compound & method & remark & energy change on exchange with a surface atom [eV] \\
\hline
a single Si adatom on Rh(100) & r²SCAN+rVV10 & the program warned about an electronic state & 0.612 \\
isolated Co adatom on Cu(110) under 1.5% biaxial tensile strain & r²SCAN+rVV10 & the adatom is metastable, as it's lower once it enters or rearranges the surface & -0.062 \\
Pt_1 on Ir(100) & r²SCAN+rVV10 & - & 0.623 \\
Ni/Al(111) (single adatom, 3% biaxial compression) & r²SCAN+rVV10 & - & -1.233 \\